| Compound | Symmetry | System | Functional | Remark | Result |
|---|---|---|---|---|---|
| In4AlGaN6 | Pm, no. 6 | - | GFN1-xTB (tight binding) | - | bulk modulus B 83 GPa |
| KCdSbI5Br | P1, no. 1 | - | SG4 | doubtful: it includes the strain energy of another functional's geometry | E_f -0.81 eV per atom |
| TiSTe | R-3m, no. 166 | - | vdW-DF-cx | doubtful: it includes the strain energy of another functional's geometry | E_f -1.22 eV per atom |
| KAg3ZrSe4 | P-43m, no. 215 | +1.6% uniaxial strain along [110], other dimensions held | HSE06 hybrid DFT | - | mean nearest-neighbour distance 2.671 Å; minimum distance from Se to its nearest neighbors 2.530 Å; longest Se bond length in the first coordination shell 3.155 Å |